Calculated properties

magnesium hafnium oxide (MgHfO₃) in R3c | DD-r2SCANH with spin-orbit coupling | excess of the least direct gap over the band gap by DD-r2SCANH: 0.00 eV
Ag₂MgSiTeSe₃ in Cm, temperature: 300, mass of: Ag, mass: 63.5 | Boltzmann equation in r2SCAN, with Ag's mass set to 63.5 | mean lattice thermal conductivity at 300 K by the Boltzmann equation in r2SCAN, with one element's mass changed: 0.90 W/(m K) | lattice thermal conductivity in its best direction at 300 K by the Boltzmann equation in r2SCAN, with one element's mass changed: 1.03 W/(m K) | lattice thermal conductivity in its worst direction at 300 K by the Boltzmann equation in r2SCAN, with one element's mass changed: 0.74 W/(m K) | ratio of the best direction's lattice thermal conductivity to the worst's at 300 K by the Boltzmann equation in r2SCAN, with one element's mass changed: 1.40 | mean lattice thermal conductivity with one isotope of each element at 300 K by the Boltzmann equation in r2SCAN, with one element's mass changed: 0.92 W/(m K) | mean width of the phonons, as a share of their frequency, at 300 K by the Boltzmann equation in r2SCAN, with one element's mass changed: 5.81 %
ordered Hg₀.₂₅Cd₀.₇₅Te in I-42m | DD-RSH-CAM with spin-orbit coupling | calculated band gap: 1.18 eV; vs measured: Hg0.25Cd0.75Te (alloy, F-43m): optical gap 1.15 eV (film, electrodeposited as x = 0.72, annealed at 300 C with Hg loss, optical absorption)
strontium magnesium arsenide (SrMg₂As₂) in P-3m1 | r2SCAN | shear modulus: 40 GPa | Young's modulus: 95 GPa
Mg2ZrSn in P4/mmm | r2SCAN+rVV10, from the Fermi surface | mean plasma frequency: 4.07 eV
AgZn₂BO₄ in Pmn2₁, bands: hse06, direction: fastest, kelvin: 300, field: 100, length: 50 | ensemble Monte Carlo (on r2SCAN's valleys corrected by HSE06) | maximum drift velocity of electrons: 2.46 10⁷ cm/s | field at which electrons reach 90% of their maximum velocity: 320 kV/cm | drift velocity of electrons at 100 kV/cm: 1.11 10⁷ cm/s | mean energy of electrons at 100 kV/cm: 0.059 eV | mean velocity of electrons over their first 50 nm at 100 kV/cm: 1.04 10⁷ cm/s | electron mobility along the field by Monte Carlo: 200 cm²/(V s)
Re₃Ni₄ intermetallic in I4/mmm | r2SCAN+DMFT at 600 K with a fixed double counting (remark: with mostly assumed scattering) | paramagnet's electronic thermal conductivity at 600 K by DMFT: 82.9 W/(m K)
chalcopyrite CuGaTe₂ in I-42d | Meep, on r2SCAN with the gap of HSE06 | wire grid's extinction ratio at 365 nm: 19.3 dB | wire grid's transmittance at 365 nm: 71 %
lithium hafnium sulfide (LiHfS₂) in R3m | r2SCAN | formation energy: -1.65 eV per atom
defect chalcopyrite Hg2SnSe4 in I-4, temperature: 300 | HSE06 | lattice thermal conductivity in its best direction at 300 K by the Boltzmann equation in HSE06: 1.35 W/(m K) | mean lattice thermal conductivity with one isotope of each element at 300 K by the Boltzmann equation in HSE06: 1.30 W/(m K) | share of the heat-carrying phonons' scattering that is by four-phonon collisions at 300 K by the Boltzmann equation in HSE06: 16.8 % | free path beyond which half of the heat is carried at 300 K by the Boltzmann equation in HSE06: 88.7 nm | lattice thermal conductivity along a at 300 K by the Boltzmann equation in HSE06: 1.35 W/(m K) | lattice thermal conductivity along b at 300 K by the Boltzmann equation in HSE06: 1.35 W/(m K)
BaRh intermetallic in Cmcm | r2SCAN+rVV10 | calculated band gap: 0.00 eV
barium gallium arsenide (BaGa₂As₂) in P2/m, (210)-oriented surface | r2SCAN | ionization energy: 3.36 eV